First-principles data

Q: What does r2SCAN50 give for Hf2SnSiO8 (space group Cmm2)?
A: The computed electronic band gap is 8.25 eV.